When an O atom (bonded to 1 In and 2 Ga; 3.20 Å from the defect) at an O vacancy (charge 0; the missing O was bonded to 3 Ga; nearest metals Ga at 1.6 Å, Ga at 1.7 Å, Ga at 2.3 Å, Ga at 2.9 Å and Ga at 3.1 Å) in amorphous In-Ga-O with In:Ga = 1:2 is calculated with HSE06 on r²SCAN geometries (remark: such values missed their lab check; a learned potential made the glass), the quadrupole coupling C_Q of ¹⁷O is 4.56 MHz. We ran optB88-vdW//rev-vdW-DF2 on CH3CH2OH* dissociation to CH3CH2O* and H* on the Mo(110) surface at a Cp precoverage of 2.3 nm⁻² (1.75 nm² cell) (remark: the same calculation in rev-vdW-DF2 missed its lab check on clean surfaces' barriers; any barrier to entering the layer is left out) and found that its energy of the transition state relative to the gas-phase reactant is -0.53 eV. When a hafnium–hafnium defect pair (Hf_Zr–Hf_Zr) in monoclinic zirconium dioxide (space group P21/c) (charge 0) is calculated with r2SCAN (remark: such values missed their lab check, which had only other elements), the initial-state Zr 3d binding-energy shift from the perfect crystal (mean over 2 atoms 5.0 Å from the defect's centre) is 0.00 eV. We ran r²SCAN+rVV10 on the reaction N-H* + Al2Me6 → N-Al2Me5* + CH4 (first ligand exchange) on β-Si3N4(0001) (NH2: 6.0/nm², NH: 6.0/nm²) (1.50 nm² cell) (remark: not checked against measurements; a bond of the adsorbed molecule has already changed) and found that its adsorption energy before reaction (negative if bound) is -1.12 eV. We ran PBEsol on r²SCAN geometries on Sb dissolved in rhodium metal (space group Fm-3m) (remark: the same calculation in r2SCAN missed its lab check on differences between solutes) and found that its equilibrium activation energy of diffusion by vacancies, from its most stable site is 3.76 eV. We ran PBEsol on the band of the bend of OH bonded to Si (mixed with the Si-O stretch of OH bonded to Si; motion of the slab's own bonds; 2 modes per cell) at the reacting site before the step O-H* + SiMe3(NEt2) → O-SiMe2(NEt2)* + CH4 on (101) surface of α-cristobalite SiO2 with 4.9 Q³ silanols/nm² (1.6 nm² cell) (remark: not checked against measurements; rough, from few k-points) and found that its infrared intensity (per cell, summed over both in-plane directions) is 230 km/mol. We ran PBE0-D3(BJ) on r²SCAN+rVV10 geometries on the reaction S-S + H2O → S-OH + H-S of one molecule with one S-S bond in GeS2 with an amorphous structure (at one 2.05 Å bond picked as typical, with the attacked S bonded to 1 S and 1 Ge, and the leaving S to 1 S and 1 Ge at an angle of 101° to the bond) (remark: the same calculation in r2SCAN+rVV10 missed its lab check on reaction energies; a learned potential made the glass) and found that its reaction energy (from the free gas and the empty glass, negative if favourable) is 0.77 eV. We ran LDA on Tm-doped m-HfO2 (P21/c), 6.25 cat% Tm, with 1.56% compensating O vacancies (stress-free, one quasi-random Hf30Tm2O63 cell) (remark: not checked against measurements) and found that its energy relative to the polar Pca21 phase is -41.0 meV per formula unit. When As on Ga's site next to a vacancy of Ga in zinc-blende GaAs (space group F-43m) (charge 0, spin 1/2, about C1 symmetry, nucleus: Ga with 4 As at 2.43 to 2.52 Å, 2.43 Å from the atom with the most spin) is calculated with PBEsol on HSE06 geometries (remark: probably depends on the cell's size), the net spin on the atom (in its Voronoi cell) is 0.016 electrons. We ran r2SCAN on wurtzite-structure ZnO with 25% of its cation sites occupied by Ca ((0001) film at -3% biaxial strain, one quasi-random Zn36Ca12O48 cell, lowest unconstrained path found for polarization reversal in 48 formula units) (remark: not checked against measurements) and found that its switching barrier is 48.2 meV per formula unit. We ran PBEsol on HSE06 geometries on Al on Ti's site next to Mg on Ti's site in rutile TiO2 (space group P42/mnm) (charge 0, spin 1/2, about C1 symmetry, nucleus: O with 1 O at 1.33 Å, 1 Al at 1.94 Å, 1 Mg at 2.29 Å and 1 Ti at 2.63 Å, 1.33 Å from the atom with the most spin) (remark: a lower, rearranged state exists; the sign means little, as η is near 1) and found that its quadrupole coupling eQVzz/h of ¹⁷O is -14.6 MHz. When an O atom (bonded to 1 In and 2 Ga; 3.97 Å from the defect) at an O vacancy with one H 3.9 Å away (charge -1; as H on metal; the missing O was bonded to 1 In and 2 Ga; the metals nearest to the vacant site are In at 1.4 Å, Ga at 1.7 Å, Zn at 2.2 Å, Ga at 2.8 Å and Zn at 3.6 Å) in amorphous phase of In-Ga-Zn-O with 1:2:1 cation stoichiometry is calculated with r2SCAN (remark: such values missed their lab check; a learned potential made the glass; metals trap two of the electrons, and in HSE06 such forms are almost never as stable as charge +1), the quadrupole coupling C_Q of ¹⁷O is 4.66 MHz and the field-gradient asymmetry η is 0.73.